DFT results

HSE06-D3(BJ)//r²SCAN+rVV10 run on bare Ge(111), with adatoms and rest atoms (2×2), etch step CF3I(g) → CF3 (on 1 Ge) + I (on 1 Ge) (CF3I breaking its C-I bond), 1.66 nm² cell (remark: not checked against measurements) finished: adsorption energy ΔE_ads of the unreacted species (more negative = more strongly bound) = -0.50 eV, reaction energy from separated reactants to product = -2.27 eV
HSE06-D3(BJ)//r²SCAN+rVV10 run on bare Si(111), with adatoms and rest atoms (2×2), etch step CH3Cl(g) → CH3 (on 1 Si) + Cl (on 1 Si) (CH3Cl breaking its C-Cl bond), 1.54 nm² cell (remark: not checked against measurements) finished: adsorption energy E_ads prior to reaction, with negative values for exothermic adsorption = -0.42 eV, reaction energy from the separated reactants to the product = -3.51 eV
HSE06-D3(BJ)//r²SCAN+rVV10 run on (101) face of α-cristobalite (SiO2) bearing 4.9 single silanols (≡Si–OH) per square nanometre, reaction O-H* + Sn(OMe)4 → O-Sn(OMe)3* + MeOH (first ligand exchange), 1.63 nm² cell (remark: not checked against measurements) finished: binding energy of the reactant to the surface (negative if bound) = -1.59 eV, reaction energy with reactants and products at infinite separation = -1.02 eV, ΔE_rxn (separated reactants → separated products, best site found) = -1.20 eV, E(adsorbed products before desorption) − E(separated reactants) = -1.70 eV, energy required to desorb the gaseous product = 0.69 eV
HSE06-D3(BJ)//r²SCAN+rVV10 with a ωB97M-V cluster correction run on Si0.5Ge0.5(100)(2×1) with two H per dimer (one on each atom), etch step (*Ge)(*Si)(*SiH)GeH + HF(g) → (*Si)(*SiH)GeHF + *GeH (HF breaking the Ge-Ge back bond), at the Ge that starts bonded to H at 1.54, Si at 2.40, Si at 2.46 and Ge at 2.44 Å, whose 2.44 Å bond breaks, 1.22 nm² cell (remark: not checked against measurements; one random arrangement of the alloy) finished: adsorption energy ΔE_ads of the unreacted species (more negative = more strongly bound) = -0.18 eV, reaction energy from separated reactants to product = 0.49 eV
r²SCAN+rVV10 run on hydroxylated wz-ZnO ((10-10)) with surface densities of 3.0 terminal OH, 3.0 bridging OH and 3.0 H2O per nm², reaction O-H* + MgCp2 → O-Mg(C5H5)* + CpH (first ligand exchange), 1.34 nm² cell (remark: not checked against measurements; other bonds change too) finished: E_ads of the unreacted molecule (negative = bound) = -1.43 eV, energy of the separated products relative to the separated reactants = -1.04 eV, energy of reaction from isolated reactants to adsorbed products, before any product desorbs = -1.73 eV, ΔE_des of the gaseous product = 0.69 eV
HSE06-D3(BJ)//r²SCAN+rVV10 run on uncovered monoclinic HfO2(-111), reaction Ta(NMe2)5 → Ta(NMe2)4* + NMe2* (dissociative adsorption), 1.31 nm² cell (remark: not checked against measurements) finished: E_ads of the unreacted molecule (negative = bound) = -2.51 eV, reaction energy relative to the separated reactants = -2.46 eV, E_rxn at the most stable site found (product vs. separated reactants) = -3.86 eV